- Mn4Ni3Pd in Im-3m, No. 229, +2% (111) biaxial strain: SevenNet-0 (machine-learned potential) energy relative to the unstrained cell 7.851 meV/atom, mean in-plane stress, positive in tension 4.605 GPa